Computed values

Cl on O's site in a stack of amorphous HfO2 between Ti3AlC(001) electrodes, 1.9 Å from the electrode's outer plane at interface 1, at a site bonded to 1 Al + 2 Hf, 7.2×10¹³ per cm²; r2SCAN meta-GGA (remark: one site in one model; includes a wider rearrangement of the stack; the oxide holds a little charge at the Fermi level; only its sign was checked against measurements); ΔΦB,n (> 0 when the effective work function increases) -0.03 eV
B_i in a supercell of a-HfO₂ between TiN(001) electrode slabs with an added 5.2 O per nm², separation of 2.4 Å from the electrode's top atomic plane facing interface 1, areal concentration 8.6×10¹³ cm⁻²; DFT (PBEsol) (remark: one site in one model; includes a wider rearrangement of the stack; another form of the defect shifts it differently; only its sign was checked against measurements); ΔΦB,n (> 0 when the effective work function increases) -0.03 eV
C in place of O in a stack of (010) monoclinic HfO₂ between (111) Pt electrodes, 1.3 Å from the terminating plane of the electrode at interface 1, local bonding 2 Hf + 1 Pt, density per area 9.4×10¹³ cm⁻²; LAK (remark: one site in one model; the defect moves or rebonds away from this site; run without spin; only its sign was checked against measurements); ΔΦB,n (> 0 when the effective work function increases) -0.19 eV
Ti vacancy in a stack of amorphous SiO2 between TiN(001) electrodes with 1.7 more O per nm², electrode surface layer at interface 1, local coordination 5×N, areal concentration 8.6×10¹³ cm⁻²; LAK (remark: one site in one model; only its sign was checked against measurements); ΔΦB,n (> 0 when the effective work function increases) 0.09 eV
interstitial N in a stack of amorphous HfO2 between TaN(001) electrodes with 4.8 more O per nm², 1.6 Å from the electrode's outer plane at interface 1, 8.0×10¹³ per cm²; DFT (PBEsol) (remark: one site in one model; another form of the defect shifts it differently; only its sign was checked against measurements); ΔΦB,n (> 0 when the effective work function increases) 0.08 eV
N-for-O substitution in the TaN(001)/a-Al₂O₃/TaN(001) stack, 2.1 Å from the terminating plane of the electrode at interface 1, local bonding 2 Al + 1 Ta, density per area 8.0×10¹³ cm⁻²; r2SCAN meta-GGA (remark: one site in one model; only its sign was checked against measurements); ΔΦB,n (> 0 when the effective work function increases) 0.28 eV
oxygen vacancy defect in an amorphous Al₂O₃ capacitor with top and bottom TiN(001) electrodes and 5.2 more oxygen atoms per nm², 1.9 Å from the terminating plane of the electrode at interface 1, local bonding 2 Al + 1 Ti, density per area 8.6×10¹³ cm⁻²; LAK (remark: one site in one model; includes a wider rearrangement of the stack; only its sign was checked against measurements); ΔΦB,n (> 0 when the effective work function increases) -0.66 eV
La on Zr's site in a stack of orthorhombic Hf0.5Zr0.5O2 between TiN(111) electrodes, 2.5 Å from the electrode's outer plane at interface 1, at a site bonded to 6 O, 6.3×10¹³ per cm²; r2SCAN meta-GGA (remark: one site in one model; the oxide holds a little charge at the Fermi level; only its sign was checked against measurements); ΔΦB,n (> 0 when the effective work function increases) 0.01 eV
Al on W's site in a stack of monoclinic HfO2(010) between W(110) electrodes, in the electrode's outer plane at interface 1, at a site bonded to 2 O + 8 W, 9.4×10¹³ per cm²; DFT (PBEsol) (remark: one site in one model; includes another atom's leaving its site; another form of the defect shifts it differently; includes a wider rearrangement of the stack; only its sign was checked against measurements); ΔΦB,n (> 0 when the effective work function increases) 0.09 eV
interstitial O in a stack with an a-Al₂O₃ dielectric and Ru(0001) top and bottom electrodes, interface 1, 3.5 Å on the electrode side, density per area 10.5×10¹³ cm⁻²; HSE06 hybrid DFT (remark: one site in one model; run without spin; only its sign was checked against measurements); ΔΦB,n (> 0 when the effective work function increases) -0.02 eV
carbon on oxygen's site in a stack of monoclinic ZrO₂(010) sandwiched between TiN(001) electrodes, 3.1 Å from the electrode's outer plane at interface 1, in the monoclinic ZrO2, at a site bonded to 1 Ti + 2 Zr, 9.2×10¹³ per cm²; r2SCAN meta-GGA (remark: one site in one model; the defect moves or rebonds away from this site; includes a wider rearrangement of the stack; another form of the defect shifts it differently; only its sign was checked against measurements); ΔΦB,n (> 0 when the effective work function increases) 0.38 eV
Si on Zr's site in a stack of orthorhombic Hf0.5Zr0.5O2 between W(001) electrodes with 6.0 more O per nm², 3.5 Å from the electrode's outer plane at interface 1, in the orthorhombic Hf0.5Zr0.5O2, at a site bonded to 7 O, 7.5×10¹³ per cm²; r2SCAN meta-GGA (remark: one site in one model; the defect moves or rebonds away from this site; includes a wider rearrangement of the stack; another form of the defect shifts it differently; only its sign was checked against measurements); ΔΦB,n (> 0 when the effective work function increases) -0.31 eV
substitutional H at the O site in an amorphous Al₂O₃ stack between W(110) electrodes with 6.2 extra O/nm², 1.5 Å from the terminating plane of the electrode at interface 1, local bonding 1 Al + 3 W, density per area 8.8×10¹³ cm⁻²; r2SCAN meta-GGA (remark: one site in one model; the defect moves or rebonds away from this site; another form of the defect shifts it differently; only its sign was checked against measurements); ΔΦB,n (> 0 when the effective work function increases) 0.19 eV
H on O's site in a stack of amorphous HfO2 and amorphous SiO2 between TiN(001) electrodes with 1.7 more O per nm², site 2.1 Å from the electrode's outer plane (interface 1, amorphous HfO₂), 2 Hf + 1 Ti neighbours, 8.6×10¹³ /cm²; LAK (remark: one site in one model; only its sign was checked against measurements); ΔΦB,n (> 0 when the effective work function increases) -0.13 eV